When the band of the torsion of OH bonded to Si (one mode per cell) at the reacting site after the step O-H* + HfCl4 → O-HfCl3* + HCl on amorphous SiO2 surface model (OH coverage = 4.1 nm⁻²) (1.5 nm² cell) is calculated with GGA-PBEsol (remark: not checked against measurements; one small patch, and a learned potential made the glass; the product may have lower forms; less sure, as it couples to atoms that were held; rough, from few k-points), the in-plane IR intensity per cell (x + y) is 130 km/mol. When an O atom (in CHO2; bonded to C, and to Zn of the surface; one of 2 alike) of reacted HCOOH (split into CHO2 (on Zn) and H (on O)) on bare wurtzite ZnO(10-10) (coverage 0.75 per nm²) is calculated with PBEsol ΔSCF on r2SCAN+rVV10 geometries (remark: not checked against measurements; other products may be lower), the O 1s BE shift (reference: O attached to C in HCOOH vapor) is -1.59 eV. When Co(iPr-amd)2 adsorbed on Co/Si-terminated CoSi(100) precovered with 2.6 CH3 per nm² (1.56 nm² cell, iPr-amd: N,N'-diisopropylacetamidinate) is calculated with r2SCAN+rVV10//rev-vdW-DF2 (remark: the same calculation in rev-vdW-DF2 missed its lab check on clean surfaces; a bond is so stretched that an adsorbate may be little more than its pieces; the energy of spin polarization is rev-vdW-DF2's; the slab's lower magnetic state isn't used; may be bound too weakly, as this method favours another spin), the E_ads (negative if bound) is -2.76 eV. We ran LAK ΔSCF on r2SCAN geometries on a Ga atom (neighbours O at 1.82, 1.86 and 1.93 Å; H at 1.55 Å; nearest metal Ga at 3.20 Å; 1.55 Å from the defect) at an O vacancy with one H 3.9 Å away (charge -1; as H on metal; the missing O was bonded to 2 Ga and 1 Zn; the metals nearest to the vacant site are Zn at 1.2 Å, Ga at 1.8 Å, Ga at 2.2 Å, Zn at 3.1 Å and Zn at 3.6 Å) in amorphous In-Ga-Zn oxide (In:Ga:Zn = 1:3:2) (remark: not checked against measurements; a learned potential made the glass; metals trap two of the electrons, and in HSE06 such forms are almost never as stable as charge +1; includes a lasting rearrangement of the glass; without the cell's charged background, about 0.2 eV higher per unit of positive charge) and found that its Ga 2p BE shift vs. mean Ga BE of the defect-free film is -0.39 eV. When a free-standing (001) film of 6 cation layers cut from monoclinic (P21/c) HfO2 (2×1 cell, bare, doped with 2 La for Hf and 1 O vacancy per 53 Å² cell, dopants in the middle layers) is calculated with r2SCAN+rVV10 (remark: not checked against measurements; the doped film is only metastable), the layer-resolved mean bond-vector change on doping, cation layer 1 from either surface, face-averaged is 0.07 Å, the layer-resolved mean bond-vector change on doping, cation layer 2 from either surface, face-averaged is 0.14 Å and the layer-resolved mean bond-vector change on doping, cation layer 3 from either surface, face-averaged is 0.42 Å. We ran ωB97X-D3(BJ) on the pre-reaction adduct of MoOCl3 and (CH3)3CNH2 on the gas-phase protolysis path yielding MoO((CH3)3CNH)Cl2 + HCl (doublet) and found that its scissile Mo–Cl bond distance is 2.32 Å, its Mayer bond order (MBO) of the Mo–Cl bond cleaved during the reaction is 0.94, its scissile H–N bond distance is 1.02 Å, its Mayer bond order (MBO) of the H–N bond cleaved during the reaction is 0.94, its r_Mo–N (bond formed during the reaction) is 2.23 Å and its molybdenum-nitrogen bond order from Mayer analysis for the bond that the reaction forms is 0.48. When cobalt on the titanium site (CoTi) in tetragonal strontium titanium oxide (I4/mcm) (charge -1, spin 2, about C1 symmetry, nucleus: Ti with 6 O at 1.87 to 2.04 Å, 3.88 Å from the atom with the most spin) is calculated with HSE (remark: not checked against measurements; the ground state is unsure; some of the distortion may be the host's own), the nuclear quadrupole coupling constant C_Q of ⁴⁷Ti is -13.8 MHz and the electric field gradient asymmetry parameter is 0.40. We ran optB88-vdW//rev-vdW-DF2 on the reaction Ru(acac)2(CO)2* + O* → Ru(acac)(CO)2* + CH3C(O)2CHC(CH3)O* on Ru(10-15) (acac: acetylacetonate) (remark: the same calculation in rev-vdW-DF2 missed its lab check; the barrier may be far too high, as the path may not begin at the reactant's lowest pose; DFT didn't follow the whole path) and found that its barrier height from the separately adsorbed reactants is 1.61 eV. We ran ωB97X-D3(BJ) on the product complex of the gas-phase protolysis Rh(CH2CHCHCH2)Cp + CH3CH2OH → Rh(CH2CHCHCH2)(CH3CH2O) + CpH (singlet) and found that its r_H–C (bond formed during the reaction) is 1.11 Å and its hydrogen-carbon bond order from Mayer analysis for the bond that the reaction forms is 0.91. We ran GGA-PBEsol on Mg at the Mo/TaN coincidence phase boundary, (110) plane of Mo against the Ta-terminated (0001) plane of WC-type TaN (one solute atom per 1.05 nm², matched at 15:14 surface cells, rotated by 0.4°, TaN strained by 1.4% and -0.7%) (remark: not checked against measurements; an idealized interface, with no sites tried inside the TaN) and found that its segregation energy at the most stable site, relative to a substitutional site in bulk Mo (negative = favorable segregation) is -0.01 eV. We ran rev-vdW-DF2 on adsorbed AlH(CH3)2F on Al/Ru-terminated RuAl(110) and found that its longest Al–C bond in the adsorbed species is 2.13 Å, its d_Al–F of the adsorbed species is 1.76 Å and its d_Al–H of the adsorbed species is 1.92 Å. When cleavage through a sheet of Hf on Rh sites in the (111) plane of Rh (Fm-3m) (4.0 Hf per nm² or 1 per 4 primitive cells of the plane, neutral cell, cut between atomic planes 2.19 Å apart) is calculated with r²SCAN (remark: this method missed its lab check; r2SCAN probably overstates the clean faces' magnetism), the change in relaxed work of separation per Hf atom (bulk-to-surface segregation energy, negative if embrittling) is 0.10 eV and the relative change in relaxed work of separation with respect to the pure crystal is 1.4 %. When Sb on Hf's site in HfSiO4 (I41/amd) (net spin 0 μB at charge -3 and 1 μB at charge -4) is calculated with r²SCAN (remark: one charge is never the lowest (negative U); such values missed their lab check), the Franck–Condon relaxation energy in charge state -3 after a vertical transition from charge state -4 is 1.40 eV, the S (q = -3, from the q = -4 geometry) is 45, the effective vibrational energy ħΩ of the charge -3 state along the -3/-4 configuration coordinate is 26 meV, the effective vibrational energy ħΩ of the charge -4 state along the -3/-4 configuration coordinate is 25 meV and the 0 K emission peak width (FWHM) for capture of a VBM hole by the -4 charge state is 0.56 eV. When (111) cleavage of tungsten silicide (WSi2) (I4/mmm) (C11b structure, cut between atomic planes 0.37 Å apart, with Si outermost on both sides) is calculated with r²SCAN, the rigid-body separation energy E_sep at a crack opening of 0.15 Å is 0.179 J m-2, the rigid-body separation energy E_sep at a crack opening of 0.3 Å is 0.610 J m-2, the rigid-body separation energy E_sep at a crack opening of 0.45 Å is 1.173 J m-2, the rigid-body separation energy E_sep at a crack opening of 0.6 Å is 1.786 J m-2, the rigid-body separation energy E_sep at a crack opening of 0.8 Å is 2.593 J m-2 and the rigid-body separation energy E_sep at a crack opening of 1.05 Å is 3.491 J m-2. When the aqueous cleavage of the Si-B bond of SiF3-BH3⁻ (a cluster model of boron-doped silicon) by OH⁻ (3 further explicit waters, etchant at 1 mol/L, associative path) is calculated with ωB97M-V/SMD//B3LYP-D4 (remark: this method missed its lab check; continuum solvation is poor at so high a charge), the ΔG of the reactant complex vs. separated reactants (25 °C) is 40.2 kJ mol⁻¹, the ΔG of TS1 for Si-O bond formation at 25 °C with respect to the separate reactants is 65.2 kJ mol⁻¹, the Gibbs free energy at 25 °C of adduct intermediate Int1 referenced to the infinitely separated reactants is 24.8 kJ mol⁻¹, the Gibbs energy ΔG of transition state 2 (transfer of hydrogen) relative to the infinitely separated reactants at 25 °C is 114.9 kJ mol⁻¹, the ΔG of the second intermediate vs. separated reactants (adduct, 25 °C) is 17.5 kJ mol⁻¹ and the TS3 free energy referenced to the free reactants (H transfer, 25 °C) is 19.3 kJ mol⁻¹. When anatase-phase TiO2 (space group I41/amd) with 6.25% of the Ti atoms replaced by Ce (1.8×10²¹ cm⁻³) (periodic array of neutral dopants, at the undoped r2SCAN lattice, no spin-orbit coupling) is calculated with r²SCAN (remark: not checked against measurements), the calculated band gap E_g of the undoped host is 2.548 eV. We ran HISS on a missing oxygen atom with 2 added fluorine atoms near the Si(001)/Si4O5N2 interface (0.6 Å into the Si from interface 2) (remark: one site in one model; a nearby site is lower; a lower state of another sort isn't counted; not checked against measurements) and found that its defect passivation energy with chemical potentials set by F2 molecules (Fermi energy at Si midgap, negative if exothermic) is -7.85 eV and its passivation reaction energy (negative if exothermic) from 2 HF, releasing H2 (Fermi level at mid-gap of Si) is -1.76 eV. When Sn_Ga at an a-type edge threading dislocation in gallium(III) nitride (GaN) (P6_3mc) (Burgers vector 1/3⟨11-20⟩, line along [0001], glide plane (1-100), core structure: 8 ring, one defect per 10.4 Å of line) is calculated with dielectric-dependent r2SCAN hybrid on r2SCAN geometries (remark: the same calculation in r2SCAN missed its lab check in Si; the clean core has a lower form, which was corrected for), the E_b to the dislocation (q = +1, E_b > 0 attractive) is 1.20 eV. We ran HISS on an O vacancy holding one H in amorphous In-Sn-Zn oxide (In:Sn:Zn = 1:1:1) (remark: a learned potential made the glass; not checked against measurements) and found that its σ over sites of the H insertion energy per atom, from H2 gas into the vacancy, empty charge state 0, filled charge state +1, E_F = CBM is 0.48 eV and its σ over sites of the H insertion energy per atom, from H2 gas into the vacancy, empty charge state +2, filled charge state +1, E_F = CBM is 0.55 eV. When the gas-phase dissociative ionization e⁻ + Co(vtms)(CO)(NO) → Co(vtms)(CO) + NO⁺ + 2 e⁻ (vtms: vinyltrimethylsilane) is calculated with PBE0-D3(BJ)//ωB97X-D3(BJ) (remark: not checked against measurements), the thermodynamic energy threshold E_thr at 0 K is 11.53 eV. When the gas-phase insertion WF6 + SiHCl → W(SiHClF)F5 is calculated with CCSD(T)//ωB97X-D3(BJ) (remark: the same calculation in ωB97M-V missed its lab check on transition metals' reaction enthalpies), the reaction enthalpy ΔH_r (298 K) is -164.4 kJ mol⁻¹. When an O atom (bonded to 3 Ga at 1.84 to 1.91 Å) (the 2nd highest in coupling of 3 such) in amorphous In-Ga-Zn oxide (In:Ga:Zn = 1:4:1) (defect-free, quenched sample 4) is calculated with r2SCAN with semicore states (remark: such values missed their lab check; a learned potential made the glass), the ¹⁷O quadrupolar coupling constant C_Q is 6.08 MHz. We ran r2SCAN with half a core hole on an O atom (neighbours In at 2.04 Å (which has 6 O), In at 2.07 Å (5 O), In at 2.12 Å (6 O); 2.58 Å from the defect) at an O vacancy (charge 0; the missing O was bonded to 3 In and 1 Ga; nearest metals Ga at 1.6 Å, In at 2.0 Å, In at 2.6 Å, In at 2.6 Å and In at 3.6 Å) in amorphous In-Ga-Zn-O (In:Ga:Zn = 3:2:1) (1 eV broadening, energy scale calibrated to ZnO's measured peak) (remark: such values missed their lab check; a learned potential made the glass) and found that its oxygen K-edge XAS onset (0.25 Mb cross-section threshold) is 530.96 eV, its O K-edge XAS intensity-weighted average energy (IWAE, 528–548 eV) is 538.46 eV, its 1st peak energy in O K-XANES (of 3 peaks) is 532.9 eV, its O K-edge absorption peak energy (2nd of 3 peaks) is 536.2 eV and its O K-edge absorption peak energy (3rd of 3 peaks) is 539.0 eV. When the band of the antisymmetric N-C stretch of CH3 bonded to N (one mode per cell) at the reacting site after the step N-H* + SiMe2(NMe2)2 → N-SiMe2(NMe2)* + HNMe2 on (0001) surface of β-Si3N4 bearing 6.0 NH2 and 6.0 NH per square nanometer (1.5 nm² cell) is calculated with GGA-PBEsol (remark: not checked against measurements; the product may have lower forms), the absolute IR intensity A per cell (E-field perpendicular to the surface) is 3.0 km/mol.